Within DFT-r2SCAN, a W atom occupying a Ti lattice site (WTi) in TiSi (space group Pnma, #62) (remark: not checked against measurements) is found to have a solution energy (against bulk W and bulk Ti) of 1.54 eV.

Ag on Ni's site in Ni2Si (space group Pnma) (the lowest of the inequivalent sites) was studied in PBEsol on r2SCAN geometries (remark: not checked against measurements), where its solution energy (against bulk Ag and bulk Ni) equals 1.95 eV.

Hf on Pt's site in PtAl2 (space group Fm-3m) was studied in RPBE on r2SCAN geometries (remark: not checked against measurements), where its solution energy (against bulk Hf and bulk Pt) equals 4.50 eV.

Within RPBE on r2SCAN geometries, Mg at an interstitial site (Mg_i) in NbC (space group Fm-3m, #225) (remark: not checked against measurements; the ideal crystal is unstable in this method) is found to have a solution energy (against bulk Mg) of 8.53 eV.

Within PBEsol on r2SCAN geometries, an In atom occupying an O lattice site (InO) in IrO2 (space group P4_2/mnm, #136) (rich limits from the elemental reference phases or the onset of spontaneous vacancy formation, neglecting secondary compound phases) (remark: not checked against measurements) is found to have a solution energy (Ir-rich, In from bulk In) of 4.96 eV and a solution energy (O-rich, In from bulk In) of 6.29 eV.

an Y atom inserted into amorphous LaAlO3 (in charge state +2, EF = (E_VBM + E_CBM)/2, averaged over the most favourable site per cell) was studied in HSE06 on r2SCAN geometries (remark: not checked against measurements; a learned potential made the glass; charge or spin leaves the guest in some cells), where its solution energy (against a free Y atom) equals -7.13 eV.

Cl at an interstitial site (Cl_i) in Mo3Si (space group Pm-3n, #223) (energetically preferred site, Cl with 1 Si and 3 Mo neighbors, HCl as the Cl source, H2 released) was studied in DFT-r2SCAN (remark: not checked against measurements), where its solution energy (without zero-point energy) equals 8.61 eV and its solution energy (with zero-point energy) equals 8.63 eV.

Mn on Si's site in RuSi (space group Pm-3m) (rich limits set by the pure elements or spontaneous vacancies, ignoring other compounds) was studied in DFT-r2SCAN (remark: not checked against measurements; may not be converged with the cell's size), where its solution energy (Ru-rich, Mn from bulk Mn) equals -0.32 eV and its solution energy (Si-rich, Mn from bulk Mn) equals -0.05 eV.

I at an interstitial site (I_i) in AlTiN2 (space group I4_1/amd, #141) (I at its most stable position, relative to I2 gas) was studied in RPBE on rescaled r2SCAN geometries (remark: not checked against measurements; the small cell strains the interstitial, raising its energy), where its solution energy (without zero-point energy) equals 13.54 eV and its solution energy (with zero-point energy from r2SCAN) equals 13.58 eV.

A Ge atom occupying a Ta lattice site (GeTa) in Ta5N6 (space group P6_3/mcm, #193) (energetically preferred site among the inequivalent ones) was studied in PBEsol on r2SCAN geometries (remark: not checked against measurements), where its solution energy (against bulk Ge and bulk Ta) equals 3.58 eV.

Within DFT-r2SCAN, O bound to the Nb vacancy in NbSi2 (space group P6_222, #180) (O neighboring 3 Si, incl. Nb vacancy formation, μ_O from O2(g), μ_Nb from pure Nb) (remark: not checked against measurements) is found to have a solution energy (without zero-point energy) of 1.99 eV and a solution energy (with zero-point energy) of 2.02 eV.

Within DFT-r2SCAN, Y on Si's site in IrSi (space group Pnma) (remark: not checked against measurements) is found to have a solution energy (against bulk Y and bulk Si) of 1.71 eV.